First-principles data

crystal & space group & functional & remark & ΔE relative to the ZB phase [meV/atom] \\
\hline
wurtzite AlN & #186 & AM05 & doubtful: it includes the strain energy of another functional's geometry & -22.71 \\
AlAs & #63 & r2SCAN+D3(BJ) & doubtful: it includes the strain energy of another functional's geometry & 332.1 \\
BP & #194 & SevenNet-l3i5 (machine-learned potential) & doubtful: it relaxed to a cell whose proportions differ from the given one's by over 8% & 1182 \\
AlSb & #63 & PET-OMAD-S (machine-learned potential) & doubtful: it relaxed to a cell whose proportions differ from the given one's by over 8% & 125.8 \\